First-principles data

- Cs<sub>4</sub>AtCl<sub>3</sub> [Cmmm]: r2SCAN+rVV10 At-site V<sub>zz</sub> 3.46 ×10²¹ V/m², At-site field-gradient asymmetry parameter 0.71
- Ce1 Cl8 Pb2 Rb1 [P2/m, monoclinic]: r2SCAN+U average QTAIM atomic volume of Rb 27.8 Å^3, average QTAIM atomic volume of Pb 25.6 Å^3, average QTAIM atomic volume of Ce 20.4 Å^3, average QTAIM atomic volume of Cl 36.5 Å^3